Computed values

We ran PBEsol+D3 on CN (Pnnm, #58) ((010)-plane biaxial strain: -4.5%) and found that its V/N is 5.7 A^3/atom.

When InY5N6 (P2/m, #10) ((010)-plane biaxial strain: +0.8%) is calculated with DD-RSH-CAM, the computed band gap is 1.76 eV.